Crystal & Case & Functional & Remark & Result \\
\hline
α-cristobalite SiO2(101) with 4.9 single silanols per nm² & reaction O-Al(iBu)2* → O-AlH(iBu)* + Me2C=CH2 (β-hydride elimination; following O-H* + Al(iBu)3 → O-Al(iBu)2* + isobutane; the grafted Al is bonded to one O and one OH of the surface), 1.63 nm² cell & HSE06-D3(BJ)//r2SCAN+rVV10 & - & E_LUMO − E_vac of the slab after reaction, with any gaseous byproduct removed -1.38 eV \\
H-Ge(111) surface with each top Ge atom singly terminated & etch step (*Ge)GeH2F + HF(g) → *GeH + GeH2F2(g) (HF breaking the last Ge-Ge back bond), 1.25 nm² cell & r2SCAN+rVV10 & its k-points omit Γ, so the gap may be too wide & vacuum-referenced energy of the slab's lowest unoccupied state after reaction and desorption of any volatile product -3.20 eV \\